DFT-PBEsol run on ZnZr7 in No. 5 finished: density = 6.88 g/cm³, states at Fermi level = 0.96 per eV per atom